DFT results

In2BrCl (space group Pmmm), 3 + 3 superlattice / DFT-PBEsol / average nearest-neighbor distance around Cl (CN = 6): 3.157 angstrom